When PrLuSe3 (space group No. 63) (using the r2SCAN-rVV10 relaxed structure) is calculated with DD-RSH-CAM (remark: 4f levels left out), the theoretical minimum direct band gap is 1.73 eV.